At the transition-state theory on RPBE//r2SCAN+rVV10 level, the reaction O-Ni(dmamp)* + H2O → O-Ni(OH)* + Hdmamp (co-reactant's ligand exchange; following O-H* + Ni(dmamp)2 → O-Ni(dmamp)* + Hdmamp; the grafted Ni is bonded to one O and one OH of the surface; dmamp = 1-dimethylamino-2-methyl-2-propoxo) on SiO$_2$(101) surface (α-cristobalite) bearing 4.9 OH/nm² as single silanols (1.63 nm² supercell) (remark: r2SCAN+rVV10 missed its lab check on barriers; a lower path may exist; a spin crossing wasn't calculated; the products lie above the transition state; the reference surface isn't in its lowest form; the reference surface relaxed to a lower form) shows a log10(k/s⁻¹) from the adsorbed state at 100 °C of 7.9, a log10(k/s⁻¹) from the adsorbed state at 200 °C of 8.9, a log10(k/s⁻¹) from the adsorbed state at 300 °C of 9.6 and a log10(k/s⁻¹) from the adsorbed state at 400 °C of 10.1.